tungsten silicide WSi$_{2}$, slab cut parallel to the (110) plane, about 11 Å thick, with Nb for the outermost W by PBEsol → mean distance to the nearest neighbour 2.580 Å, height between the outermost atoms 9.156 Å, distance from a replaced site to the nearest atom of the rest of the film 2.604 Å
Sn$_{2}$SiGe$_{3}$ [Cm, #8], (010) surface plane, 8.4 Å film, hydrogen-capped by HSE06 → electron affinity 3.23 eV
Ti2CN [R-3m], neutral Ti vacancy, 28-atom cell, from the pure elements by r2SCAN (remark: doubtful: it includes the strain energy of another functional's geometry) → formation energy 5.75 eV
potassium yttrium fluoride KYF$_{4}$ [R-3m, #166], (11-20) surface plane, 5.9 Å film by LDA → ionization potential 7.77 eV
Fe-Ni compound Fe$_{2}$Ni$_{3}$ [Immm, #71], (001) surface plane, 12.6 Å film by PBE → mean distance to the nearest neighbour 2.463 Å, distance between the film's outermost nuclei 11.22 Å, shortest distance between two atoms 2.446 Å
Fe-Pd compound FePd [R-3m, #166], (11-20) surface plane, 4.0 Å film by PBEsol → net magnetic moment 1.71 μB per atom
beta-Sn$_{3}$N$_{4}$, (0001) surface plane, 5.2 Å film by PBE → surface energy 1.54 J/m²
GaAlNP [P3m1] by PBEsol → formation energy -0.50 eV per atom
strontium titanium iron oxide Sr$_{2}$TiFeO$_{6}$ [Fm-3m, #225], point defect Ca$_{Sr}$, 1 in 8 by r2SCAN → density of states within about 0.4 eV of the Fermi level 0.160 states/eV per atom, spin polarisation near the Fermi level 88.33 %, net spin moment of the cell 16 μB, largest spin moment on one atom 3.248 μB
gallium aluminum oxide GaAlO$_{3}$ [R3m, #160], (11-20) surface plane, 7.7 Å film by PBEsol → ionization potential 6.79 eV
PdSbTe [P2$_{1}$3, #198], (001) surface plane, 10.0 Å film by PBE → surface energy 0.38 J/m²
Li-Hg compound LiHg$_{3}$ [P6$_{3}$/mmc, #194], point defect Ag$_{Li}$, under +1.2% of biaxial strain in the (0001) plane, 1 in 6 by PET-MAD-S 1.6 (machine-learned potential) → substitution energy 1.16 eV
lanthanum iridium arsenide LaIr$_{2}$As$_{2}$ [P4/nmm, #129], (110) surface plane, 8.7 Å film by PET-OMAD-S (machine-learned potential) → surface energy 0.92 J/m²
cadmium zinc sulfide Cd$_{2}$ZnS$_{3}$ [P3m1, #156], (11-20) surface plane, 4.1 Å film by GLLB-SC → computed band gap 4.05 eV
titanium niobium oxide TiNbO$_{4}$ [Cmmm, #65], (010) surface plane, 10.2 Å film by PBE → density of states within about 0.2 eV of the Fermi level 0.619 states/eV per atom
indium gallium nitride In$_{3}$GaN$_{4}$ [P6$_{3}$mc, #186], neutral point defect O$_{i}$, 32-atom cell, from the pure elements by LDA → formation energy 0.65 eV
Nb$_{2}$Bi$_{2}$TeSe$_{7}$ [Pm, #6] by PBE+D3(BJ) → density 6.786 g/cm³, mean distance to the nearest neighbour 2.634 Å, lattice constant a 7.056 Å, lattice constant b 3.678 Å, lattice constant c 12.11 Å, β of the conventional cell 90.08 °
HfZrO4 [C2/m], sheet, 2 layers by PBE+D3(BJ) → computed smallest direct gap 4.473 eV
NiBr2 [R-3m], sheet, 2 layers by PBE+D3(BJ) → electron affinity 5.22 eV
In5As2Sb3 [I-4m2], (100) surface, 4.6 Å film by LAK → computed smallest direct gap 1.155 eV [experimental value: bulk InAs0.4Sb0.6 (alloy, F-43m): optical gap 0.1 eV (298 K, approximate composition of gap minimum; may be raised by Moss-Burstein shift, optical absorption)]
TiMoSeTe3 [P3m1], neutral Ti vacancy, 24-atom cell by rev-vdW-DF2 → net spin moment of the cell 0.002 μB, largest spin moment on one atom 0.001 μB
NiAs-type AlAs, neutral point defect Al$_{i}$, 72-atom cell by revPBE+D3(BJ) → density of states within about 0.4 eV of the Fermi level 0.158 states/eV per atom
GeBiSbTe4 [P2/m], two-dimensional crystal, 2 layers by rev-vdW-DF2 (remark: doubtful) → cleavage energy 0.32 J/m²
Fe-Co compound FeCo$_{6}$ [R-3, #148] by PBEsol (remark: doubtful) → net magnetic moment 1.72 μB per atom